| Compound | Space group | Method | Colour CIELAB (L*) | Colour CIELAB (a*) | Colour CIELAB (b*) | Colour CIELAB (C*) |
|---|---|---|---|---|---|---|
| magnesium platinum gallium silicide Mg3PtGa3Si2 | P-62m | r2SCAN meta-GGA | 81 | 5 | 0.00 | 5 |